DFT results

Formula, Space group, Theory, Result
Sc2Cr4Ni3C3, C2/c, r2SCAN, theoretical E_g 0.00 eV
Pd3Ag2Sn, Cmmm, r2SCAN, closest Pd–Sn contact distance 2.72 Å; closest Pd–Ag contact distance 2.80 Å
SrBi2Nb2O9, Cmc21, r2SCAN, single-crystal elastic constant C11 119 GPa; single-crystal elastic constant C12 49.8 GPa; single-crystal elastic constant C13 29.7 GPa; single-crystal elastic constant C22 187 GPa; single-crystal elastic constant C23 19.3 GPa; single-crystal elastic constant C33 153 GPa
Mg3Ag7Ga2, I4/mmm, r2SCAN, "unscreened plasma frequency 7.20 eV; √⟨v_F²⟩ 11.6 ×10⁵ m/s; ρ·λ 11.3 ×10⁻¹⁶ Ω m²; ω_p,min 7.16 eV; largest principal value of ω_p 7.26 eV; ρλ product along the best axis 11.2 ×10⁻¹⁶ Ω m²"
C24H34O14, P-1, r2SCAN+rVV10, electron density-of-states effective mass 4.2 m0; electron effective density of states (Nc) at 300 K 2.2e+20 cm⁻³; energy offset of the second conduction band from the first 0.06 eV; hole effective mass 34 m0; density of states effective mass of holes 13 m0; N_v at 300 K 1.1e+21 cm⁻³
ScNbCo2Bi2, Pmn21, r2SCAN, average Bader volume per Sc atom 11.6 Å3; average Bader volume per Nb atom 16.1 Å3; average Bader volume per Co atom 16.0 Å3; average Bader volume per Bi atom 27.1 Å3
Sc2ZrNbO, P4/mmm, r2SCAN, principal component of the electric field gradient at the oxygen site 2.04 ×10²¹ V/m²; EFG asymmetry parameter η at the O site 0.00; magnitude of C_Q(O) 1.26 MHz; frequency of the uppermost O NQR line 0.379 MHz
Ti2Ir5Si, Pbam, r2SCAN, average Bader volume per Ti atom 8.2 Å3; average Bader volume per Ir atom 17.3 Å3; average Bader volume per Si atom 9.2 Å3
K2ReOCl5, Pnma, r2SCAN+rVV10, m_e*[010] 1.6 m0; conduction-band effective mass along a 16 m0
titanite-type CaSi2O5, -, r2SCAN, formation energy relative to the convex hull 61 meV per atom; atomization energy per atom 6.32 eV atom⁻¹; theoretical density 3.64 g/cm3
Sc3ZrAu4, R-3m, r2SCAN, closest Sc–Au contact distance 2.91 Å; closest Zr–Au contact distance 2.94 Å
Fr2Rb5O2Br3, I4/mmm, r2SCAN+rVV10, average Bader volume per Fr atom 47.0 Å3; average Bader volume per Rb atom 28.1 Å3; average Bader volume per O atom 19.6 Å3; average Bader volume per Br atom 47.7 Å3